Computed values

## zinc-blende AlAs (F-43m), +1.5% biaxial strain in the (001) plane
PET-OMat-S (machine-learned potential) results
energy relative to the unstrained cell: 3.310 meV/atom
mean in-plane stress, positive in tension: 1.515 GPa

## InI, atomically thin sheet, -0.5% uniaxial strain in its plane, at right angles to a shortest lattice vector
PBE results
remark: doubtful
hole mass (harmonic mean over directions): 0.277 m_e

## Chevrel-phase NaMo6Se8, +2.4% biaxial strain in the (0001) plane, other dimensions held
GFN1-xTB (tight binding) results
density of states within about 0.4 eV of the Fermi level: 1.016 states/eV per atom
energy relative to the unstrained cell: 9.093 meV/atom
mean in-plane stress, positive in tension: 2.420 GPa

## SrPbHf2O6 (I4mm)
MACE-MPA-0 (machine-learned potential) results
remark: without LO-TO splitting
highest zone-center phonon frequency: 788 cm-1

## TlAlPAs (P3m1), on the lattice of InAlPAs
PET-OMAD-S (machine-learned potential) results
lowest optical phonon at the zone centre (negative if imaginary): 40.69 cm⁻¹

## paraelectric LiNbO3 (R-3c), +3% biaxial strain in the (0001) plane
PBE results
energy relative to the unstrained cell: 14.28 meV/atom
mean in-plane stress, positive in tension: 6.945 GPa

## VCoSi (Pnma), +3% biaxial strain in the (001) plane
PBEsol results
calculated band gap: 0.0 eV

## TlPbBr3 (Pm-3m)
PBE results
bulk modulus: 19 GPa

## PdPTe (Cm), +2% uniaxial strain along [100]
LDA results
density of states within about 0.2 eV of the Fermi level: 0.411 states/eV per atom
mean Fermi velocity: 7.749 10⁵ m/s
energy relative to the unstrained cell: 1.958 meV/atom
uniaxial stress, positive in tension: 1.771 GPa

## TaNbN2 (P-6m2)
PBE results
density of states within about 0.2 eV of the Fermi level: 0.538 states/eV per atom

## β-Ge3N4, +2.4% biaxial strain in the (0001) plane, other dimensions held
HSE06 results
calculated band gap: 2.8 eV

## CoB (Pnma), +2% uniaxial strain along [100]
r2SCAN results
remark: doubtful
density of states within about 0.2 eV of the Fermi level: 0.209 states/eV per atom